First-principles data

Formula; Symmetry; Case; Theory; Result
hcp cadmium metal; -; -; r²SCAN; density of states N(E) averaged over approximately EF ± 0.4 eV 0.252 states/eV per atom
MoNbTaP3; Amm2; Mo_Ta^0, 30-atom cell; HSE; density of states N(E) averaged over approximately EF ± 0.4 eV 0.268 states/eV per atom
GaAg2Ti; P4/mmm; -; TM; "density of states N(E) averaged over approximately EF ± 0.4 eV 0.618 states/eV per atom; spin polarization near EF 3.07 %; maximum atom-resolved spin moment 0.733 μB"
Al11Hf5; P4mm; -; r²SCAN; density of states N(E) averaged over approximately EF ± 0.4 eV 0.350 states/eV per atom
Nb5Ta7; Cmmm; Mo_Nb (site 3 of 3), 1 in 10; SG4; density of states N(E) averaged over approximately EF ± 0.4 eV 1.339 states/eV per atom
Sn6AgCuAu6; R3; -; HSEsol; "density of states N(E) averaged over approximately EF ± 0.4 eV 0.288 states/eV per atom; mixing energy relative to Au3AgSn3 and Au3CuSn3 in the R-3 structure 0.800 meV atom⁻¹"
Zn5AuNi6; P2/m; -; BEEF-vdW; density of states N(E) averaged over approximately EF ± 0.4 eV 0.435 states/eV per atom
Hf5Sb3; Fmmm; Hf_i^0, 32-atom cell; r²SCAN; density of states N(E) averaged over approximately EF ± 0.4 eV 0.520 states/eV per atom
Mg4SrBa; F-43m; V_Mg^0, 24-atom cell; GGA-PBEsol; density of states N(E) averaged over approximately EF ± 0.4 eV 0.826 states/eV per atom
RhIrY2; Fm-3m; -; optB88-vdW; density of states N(E) averaged over approximately EF ± 0.4 eV 0.419 states/eV per atom
TiZrGe; I4/mmm; -; SG4; density of states N(E) averaged over approximately EF ± 0.4 eV 0.965 states/eV per atom
La2AgZn4Ge3; C222; In substituting for Ge (4-fold site), 1 in 9; HSE; density of states N(E) averaged over approximately EF ± 0.4 eV 0.234 states/eV per atom